Computed values

Q: What does r²SCAN give for CoRuZnSn [F-43m, #216]?
A: The lightness (L*) is 79, the color coordinate a* is -2, the b* is 13 and the C* value in CIELAB color space is 13.

Q: What does r²SCAN give for HfZrTiPd4P4 [Pm, #6]?
A: The Pd 4d orbital occupancy per atom is 9.2, the centroid of the occupied Pd 4d PDOS (E_F = 0) is -4.03 eV, the P 3p orbital occupancy per atom is 3.8 and the centroid of the occupied P 3p PDOS (E_F = 0) is -4.34 eV.

Q: What does r²SCAN give for Ca3GaN3 [Cmce, #64]?
A: The c-axis hole effective mass is 1.0 m_e, the b-axis hole effective mass is 4.1 m_e and the m_h* along a is 5.6 m_e.

Task: estimate the r2SCAN+rVV10 result for C14H16N2S2 [P21/c, #14].
Answer: electron density-of-states effective mass 2.0 m_e, electron effective density of states (Nc) at 300 K 7.1e+19 cm^-3, ΔE to next CB 0.08 eV, hole mass 16 m_e, DOS effective mass m*_DOS (holes) 14 m_e and valence band effective density of states N_v at 300 K 1.3e+21 cm^-3

Task: estimate the r²SCAN result for Tl2U3O8(IO3)4 [P-1].
Answer: rigidity modulus 15.4 GPa, E-modulus 37.9 GPa, ν 0.23, volumetric mass density 6.49 g/cm³, incompressibility K 21.2 GPa and A_U 1.9

Task: estimate the r²SCAN result for TiNbAl2 [P4/mmm, #123].
Answer: plasma energy ħω_p 5.26 eV, rms band velocity at the Fermi level 5.65 ×10⁵ m/s, ρ·λ 10.5 ×10⁻¹⁶ Ω m², minimum plasma frequency 5.10 eV, largest intraband plasma frequency 5.56 eV and resistivity–mean free path product along the best axis 9.31 ×10⁻¹⁶ Ω m²

Task: estimate the r²SCAN result for HfZrTa2Si2 [I4mm, #107].
Answer: formation enthalpy -0.7 eV atom⁻¹

Task: estimate the r2SCAN+rVV10 result for C11H15ClN2O2 [P21/m, #11].
Answer: chlorine electric field gradient (V_zz) 35.1 ×10²¹ V/m², η of the EFG at Cl 0.13, Cl NQCC (absolute value) 69.4 MHz and highest zero-field quadrupole resonance frequency of the Cl nuclei 34.8 MHz